Calculated properties

Formula & Symmetry & System & Theory & Frequency of the lowest Γ-point optical mode (negative values denote imaginary frequencies) [1/cm] \\
\hline
tetragonal PbCuPF & P4/mmm & - & DFT-PBEsol & -115.3 \\
delafossite CuInO2 & R-3m & +2.25% biaxial strain in the (0001) plane & PW91 & 116.1 \\